{"compound": "Ta diffusion along the coincidence interface of Ru(0001) with Ti-terminated TiN(111)", "system": "matched at 16:13 surface cells, rotated by 13.9°, TiN strained by 0.3% and 0.3%", "method": "DFT (r2SCAN)", "remark": "this method missed its lab check; an idealized interface", "energy of the substitutional Ta above the most stable state of Ta there [eV]": 0.00, "energy of the pair of substitutional Ta and a vacancy on Ru sites above the most stable state of Ta there [eV]": 1.63}